Task: estimate the r²SCAN+rVV10 result for a Sn atom (bonded to Ni of the surface) of intact adsorbed SnCl4 on bare (110) face of NiAl (θ = 1.08 nm⁻²) (remark: partly dissociated, with a bond stretched by over 18%; at best metastable, as a reacted form is lower).
Answer: bond length Sn-Ni (to the surface) 2.61 Å and height above the adsorbate-free surface's top heavy atom 2.4 Å